Simulation summary

Rb4HfSe4 [P-43m] was studied in r2SCAN meta-GGA, where its computed smallest direct gap equals 3.200 eV. In$_2$Al$_3$P$_4$As [#160] was studied in GFN1-xTB (tight binding), where its bulk modulus equals 67 GPa. Within HSE06@PBE, InGaPAs [#160] (-0.5% (0001) biaxial strain) is found to have a computed smallest direct gap of 0.795 eV. marcasite-type FeSe2 [Pnnm] (-1% biaxial strain in the (010) plane) was studied in LDA+U, where its energy relative to the unstrained cell equals 3.362 meV/atom and its mean in-plane stress, positive in tension equals -3.302 GPa. Co$_3$SnP$_4$O$_{16}$ [#6] was studied in PBE+U, where its lattice constant a equals 4.913 Å, its lattice constant b equals 5.959 Å, its lattice constant c equals 9.838 Å and its β of the conventional cell equals 90.30 °. Within DFT (PBE), Pb$_2$SnHfO$_6$ [#160] (under uniaxial strain of -1.5% in the [11$\bar{2}$0] direction) is found to have a mean transverse strain of 0.445 %. Within DFT-LDA, CdSnGe$_2$O$_7$ [#5] (-2.4% (001) biaxial strain, out-of-plane dimension fixed) is found to have an electron effective mass of 0.26 m_e. Pb2TiSnO6 [P4/mmm] was studied in r2SCAN meta-GGA, where its volume equals 12.9 Å³/atom. diamond (C) (-2% (001) biaxial strain) was studied in PBE+D3, where its hole mass (harmonic mean over directions) equals 0.336 m_e, its energy relative to the unstrained cell equals 17.01 meV/atom and its mean in-plane stress, positive in tension equals -24.88 GPa. Measurements on unstrained C (diamond, Fd-3m) find a hole mass of 0.75 m_e (Hall effective mass). Within r2SCAN+D3(BJ), zinc-blende AlP (P = 1.5 GPa) is found to have a mean electronic relative permittivity of 7.334, a long-wavelength refractive index (mean over directions) of 2.708 and a birefringence (extraordinary less ordinary index) of 0.000. In the lab, AlP (F-43m) at ambient pressure shows an electronic permittivity of 7.54 and a refractive index of 3.03 (near band-gap wavelength). Within PBE+D3(BJ), InVO2Se2 [P-6m2] is found to have a volume of 15.9 Å³/atom. Within SevenNet-0 (machine-learned potential), MnFe$_3$Ni$_{12}$ [#123] (+1.6% (001) biaxial strain, out-of-plane dimension fixed) is found to have an energy relative to the unstrained cell of 6.842 meV/atom and a mean in-plane stress, positive in tension of 5.990 GPa.